We ran mBJ on ordered Mg0.25Cd0.75Te (Pmm2) (shear strain of +1.2% between the [001] and [010] directions) and found that its computed direct gap Eg,dir is 2.049 eV.

When AlBN2 (Pc) (+1.5% uniaxial strain along [001]) is calculated with evGW@r2SCAN, the computed direct gap Eg,dir is 5.131 eV.

We ran r2SCANh on ordered Hf0.5Zr0.5S2 (P2/m) and found that its computed direct gap Eg,dir is 1.938 eV.

We ran TASK on K2Ag2ThS4 (C2/m) (+1.6% strain along the [100] axis, no transverse cell relaxation) and found that its computed direct gap Eg,dir is 2.714 eV.

We ran RS-DDH on rhombohedral BaTiO3 (ε_biax = +2% in the (10-10) plane) and found that its computed direct gap Eg,dir is 4.563 eV. When unstrained BaTiO3 (tetragonal, P4mm) is measured, the smallest direct gap is 3.13 eV (single crystal, 298 K, from k^2 extrapolation, optical absorption edge).

When SrCaSSe (R3m) is calculated with r2SCAN, the computed direct gap Eg,dir is 3.312 eV.

When HfZrPtSe6 (P3m1) (ε_biax = -0.5% in the (0001) plane) is calculated with HSE06, the computed direct gap Eg,dir is 1.482 eV.

We ran r2SCAN on Ba2MgF6 (P-3m1) and found that its computed direct gap Eg,dir is 8.476 eV.